DFT (r2SCAN) run on molybdenum mononitride (MoN) (Pnma), Ti_i defect (remark: not checked against measurements; the perfect host can distort, which makes this less sure) finished: solution energy (against bulk Ti) = 5.53 eV
PBEsol + Boltzmann transport with a constant mean free path run on KAu4In6 (P-6m2), after r2SCAN structural relaxation (remark: the same calculation in r2SCAN missed its lab check) finished: apparent carrier density from the size of the mean Hall coefficient at 295 K = 1.62 ×10²² cm⁻³, Hall mobility at 295 K per nm of mean free path = 2.17 cm²/(V s)
r²SCAN+rVV10 run on Si(100)-(2×1)-H phase with all dimers doubly occupied as H–Si–Si–H, band of the antisymmetric C-H stretch of CH3 bonded to N (the lower in wavenumber of 2 such; 5 modes per cell) at the reacting site after the step Si-H* + Hf(NEtMe)4 → Si-Hf(NEtMe)3* + HNEtMe, cell area 1.2 nm² (remark: not checked against measurements; this method's intensities are noisy on Si and Ge, and weak ones by twofold or more; the product may have lower forms) finished: infrared intensity (per cell, field normal to the surface) = 44 km/mol
r²SCAN+rVV10//rev-vdW-DF2 run on O2* → 2 O* on the Si-terminated (112) surface of tetragonal MoSi2 with 7.3 preadsorbed O atoms per nm², surface cell area 1.24 nm² (remark: not checked against measurements; the surface itself rearranges; the layer rearranges into a lower form than its reference; an adsorbed state may be short-lived; it may split as it lands; the layer has a lower arrangement that the search missed; may include a further rebuilding of the surface) finished: reaction energy (each species adsorbed separately) = -6.10 eV
RPBE//rev-vdW-DF2 run on CCCCC(a) → CCCC(a) + C(a) on PtSi(011) (Si termination, b < a < c) (remark: a much lower path may exist) finished: activation barrier from the adsorbed reactant = 2.35 eV
RPBE-D3//r²SCAN+rVV10 run on H2S adsorbate on a bare m-WO3(001) slab, 0.92 intact molecules per nm² (remark: not checked against measurements) finished: adsorption energy (negative if bound) = -0.69 eV
r²SCAN+rVV10 run on SOCl2 adsorbed on hydroxylated α-cristobalite SiO2(101) with 4.9 single Si–OH groups per nm², 0.61 intact molecules per nm² finished: net Bader charge on the adsorbate = 0.01 e, vacuum level shift on adsorption = -0.26 eV
hybrid DFT (HSE06) run on zircon-type ZrSiO4, V_Si-H_i associate, most stable geometry for each charge state (remark: not checked against measurements) finished: relaxation volume (charge -3, Fermi level at the valence band top) = 10.1 Å³, relaxation volume (charge -3, Fermi level at the conduction band bottom) = -3.2 Å³, slope of the formation energy with tensile biaxial strain in the (001) plane (charge -3, Fermi level at the valence band top) = -120 meV/%, slope of the formation energy with tensile strain under uniaxial stress along [100] (charge -3, Fermi level at the valence band top, minimum over orientations) = -69 meV/%, slope of the formation energy with tensile strain under uniaxial stress along [100] (charge -3, Fermi level at the valence band top, maximum over orientations) = -46 meV/%
ωB97M-V//r²SCAN+rVV10 run on atomic N adsorbed on bare GaN(10-10), coverage 1.01 per nm² (remark: not checked against measurements; at best metastable, as a reacted form is lower in r2SCAN+rVV10; a bond of the surface opens) finished: adsorption energy (negative if bound) = -1.92 eV, adsorption energy (against half a free N2 molecule) = 3.08 eV
HSE06 ΔSCF on r²SCAN+rVV10 geometries run on InGaZnO4 (amorphous, bare surface), Cl atom (bonded to Ta, and to Zn of the surface) of intact adsorbed TaCl5, surface concentration Γ = 0.86 nm⁻² (remark: its lab check passed, but had no case like this; one small patch, and a learned potential made the glass; partly dissociated, with a bond stretched by over 18%; a bond of the surface opens) finished: core-level Cl 2p3/2 binding energy (from the vacuum level of the adsorbate-free surface, calibrated to one measured line) = 205.08 eV
LC-ωPBE-D3(BJ)/SMD//B3LYP-D4 run on Si–O bond scission in aqueous Si(OSiH3)2Cl-OSiH3, a molecular model of SiO2, by H2O with the aid of H3PO4, 3 extra explicit H2O, [etchant] = 1 M, associative alternative to the lowest pathway found (remark: this method missed its lab check; a structure keeps a stray imaginary mode) finished: Gibbs energy barrier at 25 °C (largest rise from the reactants or any minimum reached first) = 79.3 kJ/mol
PBE0-D3(BJ)//ωB97X-D3(BJ) run on gas-phase dissociation TeMe2 → TeMe + CH3 (remark: not checked against measurements) finished: bond dissociation energy at 0 K = 2.19 eV
harmonic transition-state theory on r²SCAN+rVV10//rev-vdW-DF2 run on H abstraction from adsorbed SiH3OC(CH3)(CHC(CH3)(O)), giving SiH2OC(CH3)(CHC(CH3)(O))* + H*, on Ni(111) (remark: the same calculation in rev-vdW-DF2 missed its lab check on barriers; it probably has a faster way to split; no saddle was found on the path; further bonds break past the saddle) finished: log10 of the backward rate constant in s⁻¹ (300 °C, per site at unit coverages) = -9.1, log10 of the reaction probability per collision from the gas (300 °C) = 0.0
RPBE on r²SCAN geometries run on titanium trialuminide (TiAl3) (I4/mmm), Pd_Al defect, energetically preferred inequivalent site, rich-limit μ set by the bulk elements or by vacancies forming spontaneously, secondary compounds excluded (remark: not checked against measurements) finished: solution energy (Ti-rich, Pd from bulk Pd) = -0.75 eV, solution energy (Al-rich, Pd from bulk Pd) = -0.23 eV
DD-RSH-CAM run on anatase titanium dioxide, Be_Ti defect (remark: this charge state isn't settled) finished: distance from the Be atom to its nearest neighbour, O (charge +4) = 1.53 Å, displacement of the Be atom from the lattice site (charge +4) = 0.83 Å, distance from the Be atom to its nearest neighbour, O (charge +1) = 1.60 Å, displacement of the Be atom from the lattice site (charge +1) = 0.75 Å, distance from the Be atom to its nearest neighbour, O (charge -2) = 1.55 Å, displacement of the Be atom from the lattice site (charge -2) = 0.92 Å
ωB97M-V//ωB97X-D3(BJ) run on dissociative (e,2e) reaction of gas-phase TaH2Cl leading to neutral TaHCl and the H⁺ ion (remark: not checked against measurements; a ground state's spin is unsure) finished: thermochemical threshold energy at 0 K = 16.73 eV